## Hf3SnSe7Te (P3m1), (0001) biaxial strain, ε = +0.8%
rev-vdW-DF2 results
E(ε) − E(0): 1.081 meV atom⁻¹
avg. in-plane stress (+ = tension): 0.948 GPa